Computed values

MoSi2Ti3 (Fmm2, orthorhombic) (under uniaxial strain of -1% in the [010] direction) was studied in HSE06, where its density of electronic states g(E) within roughly 0.2 eV on either side of the Fermi level equals 0.566 states/eV per atom, its strain energy Es equals 1.327 meV/atom and its uniaxial stress (+ tensile, − compressive) equals -3.037 GPa.
NbZr2 (I4/mmm, tetragonal) (keeping the Ta2Nb lattice) was studied in HSE03+SOC, where its density of electronic states g(E) within roughly 0.2 eV on either side of the Fermi level equals 1.308 states/eV per atom and its mean carrier speed at the Fermi energy equals 4.249 10⁵ m/s.